DFT results

trigonal YGa2N3 [P3m1] / DFT (PBE) / direction-averaged hole mass mh (harmonic mean) 1.334 mₑ
TiMo3Co8 [P-4m2] / MACE-MPA-0 (machine-learned potential) / G_VRH 76.47 GPa / VRH-averaged elastic modulus E 201.1 GPa / elastic modulus C11 291.6 GPa / elastic modulus C12 116.1 GPa / elastic modulus C13 133.8 GPa / elastic modulus C33 276.3 GPa
L11 NiCu / DFT-LDA / average electron speed at the Fermi level 3.692 10⁵ m/s
monoclinic AlB2N2P [Cm] / DFT-LDA / effective mass of electrons 0.42 mₑ
cubic CaTi2GeO6 [Fm-3m] / SevenNet-l3i5 (machine-learned potential) / frequency of the lowest Γ-point optical mode (negative values denote imaginary frequencies) -240.4 cm⁻¹
Li4PbSe2I2 [P4/mmm] / PBE+D3 / elastic modulus C13 17.19 GPa / elastic modulus C33 35.92 GPa / elastic modulus C44 8.62 GPa / polycrystalline Poisson's ratio ν (Hill average) 0.307 / longitudinal acoustic velocity (polycrystalline average) 3.054 km/s / polycrystalline transverse sound velocity 1.611 km/s
trigonal ordered W0.5Mo0.5Te2 [P3m1] / rev-vdW-DF2 / configurational energy (P-3m1 ordering taken as zero) -0.002 meV atom⁻¹
monoclinic Pb3ZrHf2O9 [Cm] / DFT (PBEsol) (remark: without LO-TO splitting) / highest Γ-point phonon frequency 780 cm⁻¹
Al3GaSe6 [R3] / DFT (PBE) / θD^el 309.5 K
monoclinic AuSbV2O7 [C2] / DFT (PBEsol) / lattice parameter along the a axis 7.351 Å / lattice parameter b 8.723 Å / unit-cell edge length c 5.204 Å / density 5.439 g/cc / mean nearest-neighbour distance 1.765 Å / β (conventional cell) 103.0 deg
orthorhombic Cs2Ag3CrO4 [Ibam] / DFT (r2SCAN) / largest atomic spin magnetic moment 1.850 μ_B
rhombohedral Ge2C3 [R3m], at 4 GPa / DFT-LDA / volume 10.3 Å³ per atom
tetragonal Ba2Mn2OSe2F2 [I4/mmm], spins ferromagnetic / DFT (r2SCAN) (remark: doubtful: it includes the strain energy of another functional's geometry) / heat of formation -2.57 eV/atom
hexagonal ErBaPI2 [P-6m2], at 6 GPa / DFT (r2SCAN) / theoretical band gap 0.00 eV
orthorhombic ordered Cd3Si0.5Ge0.5O [Imm2] / DFT (PBE) / volume 19.7 Å³ per atom
monoclinic ordered Mg0.5Zn0.5Cl2 [P2/m] / rVV10 / theoretical band gap 3.85 eV